When Zn substituting for Si (ZnSi) in tribarium silicate in I4/mcm (substituted fraction x = 1/4) is calculated with r²SCAN, the lattice constant a is 7.254 Å, the c lattice constant is 11.50 Å, the average bond length at the dopant site (4 nearest neighbors) is 1.887 Å and the per-atom volume change ΔV/V_0 is 0.760 %.
When As substituting for S (AsS) (next to 1 Cu, 2 In and 1 Sn) in spinel CuInSnS4 in Imma (substituted fraction x = 1/16) is calculated with r²SCAN, the lattice constant a is 7.411 Å, the b-axis lattice constant is 7.493 Å, the c lattice constant is 10.59 Å, the average bond length at the dopant site (4 nearest neighbors) is 2.583 Å and the per-atom volume change ΔV/V_0 is 0.873 %.
We ran r2SCAN+D3(BJ) on AuInTe2 in Pbcn and found that its lattice constant a is 6.299 Å, its b-axis lattice constant is 13.03 Å and its c lattice constant is 6.241 Å.
When Hf3GeO8 in P2/m is calculated with r²SCAN, the lattice constant a is 4.723 Å, the b-axis lattice constant is 3.153 Å and the c lattice constant is 9.474 Å.
We ran r²SCAN on Zr substituting for Cu (ZrCu) in L21 TiCu2Al (substituted fraction x = 1/16) and found that its lattice constant a is 6.046 Å, its average bond length at the dopant site (8 nearest neighbors) is 2.725 Å and its per-atom volume change ΔV/V_0 is 3.326 %.
We ran r²SCAN on Nb substituting for Ga in L12 Fe3Ga in Pm-3m (1 in 8) and found that its lattice constant a is 3.652 Å, its average bond length at the dopant site (12 nearest neighbors) is 2.638 Å and its per-atom volume change ΔV/V_0 is 1.066 %.
When In6GaP3As4 in R3m is calculated with r²SCAN, the lattice constant a is 4.214 Å and the c lattice constant is 72.33 Å.
When As substituting for Si in epsilon-FeSi in P213 (1 in 16) is calculated with PBEsol, the lattice constant a is 4.435 Å, the average bond length at the dopant site (13 nearest neighbors) is 2.575 Å and the per-atom volume change ΔV/V_0 is 0.841 %.